Calculated properties

Sc-substituted m-phase Hf0.5Zr0.5O2 (P21/c) with a Sc cation fraction of 6.25% and a compensating O-vacancy fraction of 1.56%, zero pressure, one Hf15Zr15Sc2O63 SQS | r²SCAN+rVV10 | average Born effective charge of Sc 3.89 e | average Born effective charge of Hf 5.14 e | average Born effective charge of Zr 5.23 e | average Born effective charge of O -2.59 e
clean Si(001)-(2×1) with one top-layer Sb neighbour that is not bonded to the reaction site, at the nearest like site, reaction Si2H6(g) → Si2H5* + H* (dissociative adsorption) at the two atoms of one dimer (bare Si and bare Si), surface cell area 2.36 nm² | r²SCAN+rVV10 | zero-point energy correction to the activation energy from the adsorbed state -0.02 eV | zero-point vibrational contribution to the energy of the activated complex, relative to the separated reactants 0.00 eV | ΔZPE_ads before reaction 0.02 eV | ZPE correction to the reaction energy, separated reactants → product 0.04 eV
amorphous In-Ga-Zn oxide (In:Ga:Zn = 1:3:2), O atom (neighbours Ga at 1.92 Å (which has 4 O), Ga at 1.93 Å (4 O), In at 2.14 Å (5 O); 2.51 Å from the defect) at an O vacancy (charge +2; the missing O was bonded to 1 In and 3 Ga; nearest metals Ga at 2.2 Å, In at 2.3 Å, Ga at 2.5 Å, Ga at 2.6 Å and Ga at 3.0 Å) | HSE06 ΔSCF on r²SCAN geometries (remark: not checked against measurements; a learned potential made the glass; without the cell's charged background, about 0.2 eV higher per unit of positive charge) | O 1s XPS binding energy shift vs. the mean over O atoms in the defect-free film 0.71 eV
zinc blende AlP [F-43m], Sb replacing P (Sb(P)), defect conc. 1E20/cm³, charge 0 | r²SCAN + T-matrix and Boltzmann transport (remark: this method missed its lab check) | relative decrease in lattice thermal conductivity κL at 300 K 57 % | defect contribution to the thermal resistivity at 300 K 13 m K/kW
Al(C2H5)F2 on Al/Ni-terminated NiAl(110) | r²SCAN+rVV10//rev-vdW-DF2 (remark: the same calculation in rev-vdW-DF2 missed its lab check on binding energies) | adsorption Gibbs free energy ΔG_ads(T, p) at T = 200 °C and p = 10 Pa, harmonic approximation -0.75 eV | adsorption Gibbs free energy ΔG_ads(T, p) at T = 300 °C and p = 10 Pa, harmonic approximation -0.47 eV | adsorption Gibbs free energy ΔG_ads(T, p) at T = 400 °C and p = 10 Pa, harmonic approximation -0.19 eV
zinc-blende SiGe [F-43m], interstitial F next to interstitial O, an ordered alloy, charge -1, Cs symmetry, local vibrational mode: the 2nd highest of 7 found about its light atoms | r2SCAN (remark: the defect has a further local mode, which wasn't calculated) | harmonic ¹⁶O → ¹⁸O isotope shift for the defect O atom -21.0 1/cm
amorphous SiO2 with 4.1 OH/nm², bis(ethylcyclopentadienyl)ruthenium adsorbed on a full inhibitor layer of 1,2,4-triazole (bound by triazole + OH* → C2H2N3* + H2O; 3.4 per nm²), less one molecule per cell,, 1.45 nm² surface unit cell | transition-state theory on HSE06-D3(BJ)//r²SCAN+rVV10 (remark: not checked against measurements; one patch of a glass that a learned potential made; the slab has a lower form; with estimated vibrations) | activation energy for molecular desorption from the Arrhenius equation at 250 °C 0.88 eV | 150 °C rate constant for desorption as the intact molecule, as log10(k/s⁻¹) 7.8 | 250 °C rate constant for desorption as the intact molecule, as log10(k/s⁻¹) 9.8 | 350 °C rate constant for desorption as the intact molecule, as log10(k/s⁻¹) 11.1
amorphous MoO3 with 4.1 OH/nm² (model of the native oxide on Mo), reaction O-H* + MoO2Cl2 → O-MoO2Cl* + HCl at a full inhibitor layer of butylphosphonic acid (bound by BuPO3H2 + OH* → PC4H10O3* + H2O; 3.4 per nm²), less one molecule per cell,, 1.46 nm² surface unit cell | ωB97M-V//r²SCAN+rVV10 (remark: not checked against measurements; from a constrained structure, not a true saddle; one patch of a glass that a learned potential made; the products lie above the transition state; the reference layer relaxed to a lower form) | ΔE‡ relative to the separated reactants 0.02 eV | transition-state energy difference between the inhibited and uninhibited surfaces (inhibited − uninhibited, each at its best site) -0.31 eV
solid Mo(C5H5)(CF3)(CO)3 (CF3 has SMILES F[C-](F)F), molecular crystal, space group P1, 1 formula unit per primitive cell | rev-vdW-DF2 (remark: this method missed its lab check on differences between like compounds; this functional's sublimation energies depend on the pseudopotentials) | E_sub (no ZPE or thermal corrections) 94.7 kJ/mol | molar sublimation enthalpy Δ_subH_m(298 K) 89.7 kJ/mol | static sublimation energy without molecular relaxation 97.0 kJ/mol | molecular relaxation energy (gas-phase minimum minus isolated molecule at its crystal geometry) -2.3 kJ/mol
alpha-Al2O3 [R-3c], Au replacing Al (Au(Al)), net charge +2 e | HSE06 | Au–O distance to the 3 nearest O neighbors 1.96 Å | Au–O bond-stretching stiffness for each of the 3 O atoms closest to Au 18.7 eV/Å² | gold–oxygen separation for the 4th to 6th closest neighbouring oxygen atoms 1.97 Å | bond-stretching force constant k between Au and its 4th through 6th closest O atoms 17.0 eV/Å²
F⁺ fragment ion production via e⁻ + TiF4 → TiF3 + F⁺ + 2e⁻ in the gas phase | B2GP-PLYP-D3(BJ)//ωB97X-D3(BJ) (remark: not checked against measurements) | 0 K thermochemical threshold energy 23.08 eV
InGaZnO4 in the amorphous phase, O atom (bonded to 1 In, 2 Ga and 1 Zn; 2.90 Å from the defect) at an O vacancy holding one H (charge +1; as H on metal; the missing O was bonded to 2 Ga and 1 Zn; nearest metals Ga at 1.8 Å, Zn at 1.8 Å, Ga at 2.9 Å, Zn at 3.8 Å and Ga at 3.9 Å) | HSE06 on r²SCAN geometries (remark: such values missed their lab check; a learned potential made the glass) | ¹⁷O quadrupole coupling constant (C_Q) 3.35 MHz